Within transition-state theory on HSE06-D3(BJ)//r²SCAN+rVV10 with a ωB97M-V cluster correction, the etch step (*O)2Si(OH)2 + H2O(g) + H2O(g) → (*O)Si(OH)3 + *OH + H2O(g) (H2O breaking the Si-O back bond, with a second H2O as the proton's relay; once the site has reacted with 1 H2O) on α-quartz SiO2(10-10) with 7.6 × 10¹⁴ vicinal silanols cm⁻² (supercell cross-section 1.31 nm²) (remark: r2SCAN+rVV10 missed its lab check on barriers; a higher saddle may lie on the way) is found to have a log10 of the forward rate constant (s⁻¹) at 25 °C, starting from the adsorbed reactant of -19.2, a log10 of the forward rate constant (s⁻¹) at 250 °C, starting from the adsorbed reactant of -6.3 and a log10 of the forward rate constant (s⁻¹) at 600 °C, starting from the adsorbed reactant of 0.5.

Within transition-state theory on rev-vdW-DF2//r²SCAN+rVV10, the reaction N-GaEt2* + N2H4 → N-GaEt(NHNH2)* + C2H6 (co-reactant's ligand exchange; following N-H* + GaEt3 → N-GaEt2* + C2H6; the grafted Ga is bonded to one N and one NH2 of the surface) on (0001) surface of β-Si3N4 covered with NH2 (6.0 nm⁻²) and NH (6.0 nm⁻²) (slab area 1.50 nm² per cell) (remark: r2SCAN+rVV10 missed its lab check on barriers) is found to have a log_10 k(100 °C) for barrier crossing by the adsorbed reactant (k in s⁻¹) of -7.4, a log_10 k(200 °C) for barrier crossing by the adsorbed reactant (k in s⁻¹) of -3.0, a log_10 k(300 °C) for barrier crossing by the adsorbed reactant (k in s⁻¹) of -0.1 and a log_10 k(400 °C) for barrier crossing by the adsorbed reactant (k in s⁻¹) of 1.9.

Within transition-state theory on rev-vdW-DF2//r²SCAN+rVV10, the reaction Ge-H* + Zr(NMe2)4 → Ge-NMe2* + ZrH(NMe2)3 (ligand's swap with surface hydrogen) on H-terminated Ge(100)-(2×1) with one H per dimer atom (periodic surface cell, 1.28 nm²) (remark: not checked against measurements; the products lie above the transition state) is found to have a base-10 logarithm of the rate constant (s⁻¹) at 100 °C, with the adsorbed state as the initial state of 3.0, a base-10 logarithm of the rate constant (s⁻¹) at 200 °C, with the adsorbed state as the initial state of 4.8, a base-10 logarithm of the rate constant (s⁻¹) at 300 °C, with the adsorbed state as the initial state of 6.0 and a base-10 logarithm of the rate constant (s⁻¹) at 400 °C, with the adsorbed state as the initial state of 6.8.